Simulation summary

Crystal & Space group & Method & Result \\
\hline
Ta3Mo3C4 & P3m1 & PBE & ΔE_f -0.31 eV/atom \\
CsBe3NiF9 & No. 188 & PBE+U & largest on-site spin moment 1.860 μ_B \\
LuGa3Te4 & I422 & PBE & mean atomic volume 26.8 Å³/atom \\
NaO4I & No. 88 & r2SCAN & frequency of the lowest Γ-point optical mode (negative values denote imaginary frequencies) 97.13 cm^-1 \\